Calculated properties

one Al interstitial in phosphorus-doped silica glass with one P per eight Si, charge 0 e, most stable site in each amorphous cell, cell-averaged by r²SCAN+rVV10 on r²SCAN geometries (remark: not checked against measurements; the glass is a bond-switching model; charge or spin leaves the guest in some cells) => solution energy (against bulk Al) -1.62 eV, solution energy (against a free Al atom) -5.36 eV
anatase TiO2(001) hydroxylated to 4.7 terminal OH groups/nm², C atom (in C2H5Zn; bonded to 3 H and C) of the adsorbed product of the step O-H* + ZnEt2 → O-ZnEt* + C2H6, surface coverage 0.78 nm⁻² by PBEsol ΔSCF on r²SCAN+rVV10 geometries (remark: its lab check passed, but had no case like this; the real surface's full reconstruction is left out; the product may have lower forms) => core-level C 1s binding energy (from the vacuum level of the adsorbate-free surface, calibrated to one measured line) 289.64 eV
hydroxylated m-ZrO2(-111) slab carrying 4.5 bridging OH per nm², reaction [C6H5N]H* + Hf(NMe2)4 → [C6H5N]Hf(NMe2)3* + HNMe2 (Hf(NMe2)4 = tetrakis(dimethylamido)hafnium) at a full inhibitor layer of aniline (bound by aniline + OH* → C6H6N* + H2O; 2.3 per nm²), less one molecule per cell,, 1.33 nm² periodic slab model by optB88-vdW//r²SCAN+rVV10 (remark: not checked against measurements; the top may be a constrained point on the way into the layer) => transition-state energy (relative to the separated reactants) -1.09 eV
InGaZnO4 (P2/m, no. 10), Si substitutional on Ga complexed with a vacant In site, Ga and Zn ordered in rows, charge -1, spin 1/2, on the In site with 6 O at a mean 2.19 Å, about C1 symmetry, nucleus: In with 6 O at 2.09 to 2.26 Å, 2.24 Å from the atom with the most spin by HSE06 => quadrupole coupling eQVzz/h of ¹¹⁵In 153 MHz, field-gradient asymmetry η 0.56, net spin on the atom (in its Voronoi cell) -0.005 electrons, net s spin on the atom (in its PAW sphere) -0.003 electrons, net p spin on the atom (in its PAW sphere) -0.005 electrons
CH3C(ads) → CH3(ads) + C(ads) on Si-terminated NiSi2(111) by optB88-vdW//rev-vdW-DF2 (remark: the same calculation in rev-vdW-DF2 missed its lab check; a stray imaginary mode, so a lower structure may lie near) => activation barrier from the adsorbed reactant 2.21 eV
gas-phase reaction AlH2(nPr) → AlH3 + propene by r²SCAN-D4//PBE0-D3(BJ) (remark: the same calculation in ωB97M-V missed its lab check; the saddle lies below the separated products) => activation enthalpy at 298 K (one step) 84.4 kJ/mol
hydroxylated w-ZnO(0001) with 5.6 bridging OH nm⁻², reaction Hf(NMe2)4 → Hf(NMe2)3* + NMe2* (with further changes of bonds; Hf(NMe2)4 = tetrakis(dimethylamido)hafnium), 1.08 nm² supercell, gas pressure 10 Pa by transition-state theory on r²SCAN+rVV10 (remark: this method missed its lab check on sticking probabilities; crowded by its periodic images; the polar slab has an unscreened field; the saddle may be that of another motion; with estimated vibrations) => log10 of the reaction probability per collision (250 °C) 0.0
TaNiP2 (Pnma, no. 62), r2SCAN-optimized geometry with lattice parameters b < a < c by r²SCAN + Boltzmann transport with a constant mean free path (remark: not checked against measurements) => transverse orbital magnetoresistance Δρ/ρ (averaged over three axes, with field times mean free path at 100 T nm) 1.9 %, transverse orbital magnetoresistance Δρ/ρ (averaged over three axes, with field times mean free path at 1000 T nm) 55 %, longitudinal orbital magnetoresistance Δρ/ρ (averaged over three axes, with field times mean free path at 100 T nm) 0.97 %, longitudinal orbital magnetoresistance Δρ/ρ (averaged over three axes, with field times mean free path at 1000 T nm) 24 %
bcc Ta, diffusion of Ta-site Mo via Ta vacancies, path: the lowest for long-range travel by r2SCAN (remark: the same calculation in PBEsol missed its lab check) => lowest principal value of the saddle's elastic dipole less the ground state's orientation average (positive if it expands the crystal) 0.5 eV, middle principal value of the saddle's elastic dipole less the ground state's orientation average (positive if it expands the crystal) 1.4 eV, highest principal value of the saddle's elastic dipole less the ground state's orientation average (positive if it expands the crystal) 1.4 eV
the gas-phase reaction Al(CH3CH(CH2)CH3)2(N(CH3)2) → Al(CH3CH(CH2)CH3)(CH3CHCH2)(N(CH3)2) + CH3 by ωB97M-V//PBE0-D3(BJ) (remark: not checked against measurements) => reaction enthalpy at 298 K 336.6 kJ/mol
Ti_6 on Si(111) terminated with 1 ML CH3, counted as one CH3 per top Si atom, most stable configuration found, no reaction with the surface by rev-vdW-DF2 (remark: the same calculation in r2SCAN+rVV10 missed its lab check; may include a change of the surface itself; rests on an intact structure that is metastable against reacting with the surface) => energy per atom relative to the bulk metal 2.31 eV, binding energy per atom against free atoms (positive if bound) 3.08 eV, energy to split into adsorbed clusters of 4 and 2 atoms 3.79 eV, energy to split into adsorbed clusters of 3 and 3 atoms 5.40 eV
gas-phase dissociative ionization e⁻ + CH2(SiMe3)2 → (CH3)2SiCH2Si(CH3)3 + CH3⁺ + 2 e⁻, parent molecule: bis(trimethylsilyl)methane by ωB97M-V//ωB97X-D3(BJ) (remark: not checked against measurements) => thermochemical threshold energy at 0 K 13.75 eV
zinc-blende GaP (F-43m, no. 216), Mo substitutional on Ga by DD-RSH-CAM => highest stable charge 1 e, lowest stable charge -1 e
TS for gas-phase activation of Si2H6 by Pt(PF3)3 via oxidative addition to form Pt(SiH3)2(PF3)3, S = 0 pathway by ωB97X-D3(BJ) => Si-Si distance (breaking bond) 2.40 Å, Si-Si Mayer bond order (breaking bond) 0.91, Pt-Si distance (shorter forming bond) 2.84 Å, Pt-Si Mayer bond order (shorter forming bond) 0.17, Pt-Si distance (longer forming bond) 2.95 Å, Pt-Si Mayer bond order (longer forming bond) 0.11
Cu (Fm-3m, no. 225), vacancy-mediated jump of one Si solute atom into an adjacent vacant Cu site, jump vector (0, 0.5, 0.5) in fractional coordinates, jump length 2.53 Å by PBEsol + a wind-force scattering model (remark: the same calculation in r2SCAN missed its lab check) => electron-wind coefficient K, the wind's effective charge times the resistivity (negative if pushed along the electron flow) (current along the jump) -293 μΩ cm
ZnO (space group P63mc) with 1.39% Sn occupancy of the Zn sites (5.9×10²⁰ Sn atoms per cm³), neutral dopants on a regular lattice, r2SCAN cell of the dopant-free crystal, SOC off by LAK on r²SCAN geometries (remark: not checked against measurements; its carriers are neither clearly free nor bound) => shift of the valence band edge on doping (aligned at the host's cores) -0.015 eV, spectral weight kept by the valence band edge 98 %, share of the valence band edge on Sn 0.0 %